DFT results

Formula; Symmetry; Functional; Remark; Largest atomic magnetic moment [μ_B]; net magnetization [T]; Lowest energy among non-FM spin configurations, referenced to FM [meV per magnetic atom]
Re₂FeO₈; C2/m, no. 12; r²SCAN+U; the magnetic order is undecided; 3.47; 0.26; -1
CoCuF₆; C2/m, no. 12; r²SCAN+U; -; 3.06; 0.24; -200.2